DFT results

GeSi₃C₃ in R3m, no. 160, under 5 GPa | MS-B86bl | density of states within about 0.4 eV of the Fermi level: 0.180 states/eV per atom
CoPtFe₆ in P6̄m2, no. 187 | EAM (force field) (remark: not the ground state; without LO-TO splitting) | highest zone-center phonon: 283 cm-1
C₂N₂Te in Cmce, no. 64, under 1.5 GPa | r2SCAN+D3(BJ) | electron effective mass: 0.84 m_e
Ir₂Ni₂Cu₂AlGa₅ in I4mm, no. 107, under 4 GPa | PBEsol | volume: 12.6 Å³/atom
NiSnSe₃ in C2/m, no. 12 | r2SCAN+rVV10 | mean distance from the Ni site to its 4 nearest neighbours: 2.353 Å
cadmium zirconate in R3̄c, no. 167 | N12 | formation energy: -2.41 eV/atom
WSnSeS₃, atomically thin sheet | HSE12s | calculated band gap: 0.00 eV
B5P2AsSb2 in R3m | r²SCAN (remark: doubtful: the gap is so narrow that the bands may be inverted) | electron effective mass: 0.39 m_e